Task: estimate the PBEsol on HSE06 geometries result for Au on Mg's site in MgO [Fm-3m] (charge +1, spin 1, about Oh symmetry, nucleus: Mg with 6 O at 2.06 to 2.10 Å, 4.26 Å from the atom with the most spin, mean of 6 alike) (remark: the isotropic part lacks core polarization).
Answer: ²⁵Mg isotropic hyperfine coupling constant -1.83 MHz and ²⁵Mg axial hyperfine parameter b (A∥ = a + 2b) -0.29 MHz